r²SCAN run on Al₂S₄Sr(010) surface in #66, terminated by a half-occupied layer of Sr, with S beneath, from the bulk band edges finished: conduction band minimum below the vacuum level = 0.36 eV
HSE06 run on O₇Si₂SrTi(010) surface in #63, Sr-terminated, with 4 O beneath, from the bulk band edges finished: conduction band minimum below the vacuum level = 1.09 eV
HSE06 run on Cs2RbCo(CN)6 in P21/c, (001) surface, ending in half a plane of Cs2N2 over C, from the bulk band edges finished: conduction band minimum below the vacuum level = 0.74 eV
HSE06 run on SrCr2O4 in Pmmn, (011) surface, ending in half a plane of O over Sr, from the bulk band edges finished: conduction band minimum below the vacuum level = 0.98 eV
HSE06 run on SrIrO4 in C2/c, (010) surface, ending in SrO2 over Ir, from the bulk band edges finished: conduction band minimum below the vacuum level = 3.22 eV
HSE06 run on K3GdAs2S8 in C2/c, (110) surface, ending in K over As, from the bulk band edges finished: conduction band minimum below the vacuum level = 3.43 eV
r²SCAN+U run on Ca5VO6 in C2/m, (131) surface, ending in Ca5VO6 over Ca5VO6, from the bulk band edges finished: conduction band minimum below the vacuum level = -0.13 eV
HSE06 run on La₂O₂Pt(001) surface in #139, terminated by a half-occupied layer of Pt, with La beneath, from the bulk band edges finished: conduction band minimum below the vacuum level = 3.53 eV
r²SCAN+rVV10 run on Mg2Cd2Te3Se in C2, (11-1) surface, ending in CdTe over Te, from the bulk band edges finished: conduction band minimum below the vacuum level = 4.13 eV
HSE06 run on Sr2LaSbO6 in P21/c, (001) surface, ending in O over O and LaSb, from the bulk band edges finished: conduction band minimum below the vacuum level = 0.57 eV
HSE06 run on O₃Pb₂(011̄8) surface in #148, terminated by a half-occupied layer of O, with Pb, a half-occupied layer of O and Pb beneath, from the bulk band edges finished: conduction band minimum below the vacuum level = 3.45 eV
HSE06 run on defect zinc-blende P₄Si₃(110) surface, P-terminated, with 2 Si beneath, from the bulk band edges finished: conduction band minimum below the vacuum level = 4.34 eV
r²SCAN run on KSm(SO₄)₂·H₂O(100) surface in #14, terminated by O (out of OH), with O (out of SO), S (out of SO), O, H (out of OH) and O beneath, from the bulk band edges (remark: 4f levels left out) finished: conduction band minimum below the vacuum level = 2.54 eV
r²SCAN run on La₂O₅Ti(210) surface in #62, O-terminated, with 2 O beneath, from the bulk band edges finished: conduction band minimum below the vacuum level = 2.13 eV
r²SCAN+rVV10 run on MnSn₄Te₅(100) surface in #79, Te-terminated, with Sn beneath, from the bulk band edges finished: conduction band minimum below the vacuum level = 3.94 eV
HSE06 run on w-BN in P63mc, (21-30) surface, ending in BN over BN, from the bulk band edges finished: conduction band minimum below the vacuum level = 0.69 eV; vs measured: BN (cubic, F-43m): electron affinity = -0.3 eV
HSE06 run on rhombohedral S₂W(0001) surface, S-terminated, with W beneath, from the bulk band edges finished: conduction band minimum below the vacuum level = 3.79 eV
r²SCAN+U+rVV10 run on CdI2-type VCl2 in P-3m1, (0001) surface, ending in Cl over V, from the bulk band edges finished: conduction band minimum below the vacuum level = 2.76 eV
HSE06 run on HfSnO4 in Cmmm, (110) surface, ending in O over Sn, from the bulk band edges finished: conduction band minimum below the vacuum level = 5.12 eV
HSE06 run on RuSbTe(010) surface in #4, Te-terminated, with Ru beneath, from the bulk band edges finished: conduction band minimum below the vacuum level = 3.79 eV
HSE06 run on spinel CdDy₂S₄(110) surface, terminated by a half-occupied layer of Dy, with S beneath, from the bulk band edges (remark: 4f levels left out) finished: conduction band minimum below the vacuum level = 3.91 eV
r²SCAN run on ordered Ba₀.₇₅Ca₀.₂₅O(100) surface in #38, BaCaO₂-terminated, with Ba₂O₂ beneath, from the bulk band edges finished: conduction band minimum below the vacuum level = 0.71 eV
r²SCAN run on BaGa₄O₇(101̄1) surface in #176, terminated by a half-occupied layer of O, with Ba (out of BaO₂), 2 O (out of BaO₂), Ga, Ga, O, a half-occupied layer of O and Ga beneath, from the bulk band edges finished: conduction band minimum below the vacuum level = 3.04 eV
HSE06 run on Cl₆PtTl₂(110) surface in #225, terminated by 2 Cl, with Tl₂PtCl₂ beneath, from the bulk band edges finished: conduction band minimum below the vacuum level = 5.24 eV